| formula | symmetry | method | B0 [GPa] |
|---|---|---|---|
| Bi2Zr2Sc4ON | I4/mmm, tetragonal | DFT-r2SCAN | 111 |